{"formula": "4H-silicon carbide", "case": "vacancy on the silicon sublattice complexed with a chlorine atom occupying a carbon lattice site, 4H polytype, charge 0, spin 1/2, on the hexagonal site of C and the quasi-cubic site of Si, about C1 symmetry, nucleus: C with 3 Si at 1.83 to 1.84 Å, with the most spin", "xc": "r2SCAN on HSE06 geometries", "remark": "in a test radical the isotropic part was over 25% off the all-electron value", "carbon-13 contact hyperfine coupling [MHz]": 135, "b(¹³C) (where A∥ = a + 2b) [MHz]": 55.2}